HSE06 hybrid DFT run on SrPdIn4 (space group Cmcm) finished: B0 = 54 GPa
OFR2 run on cubic Fe4 Os3 Ru1 Sn4 Zr4 (space group #215) (remark: doubtful: it includes the strain energy of another functional's geometry) finished: mixing enthalpy with respect to P-43m ZrRuFeSn and P-43m ZrOsFeSn = -2.159 meV/atom
r2SCAN+rVV10 run on monoclinic Ca1 I3 Tl1 (space group #11), sheet, 1L finished: cleavage energy = 0.2 J m⁻²
HSE06 hybrid DFT run on tetragonal Cu1 Zn8 (space group #139) finished: DOS within ~0.2 eV of EF = 0.274 states/eV per atom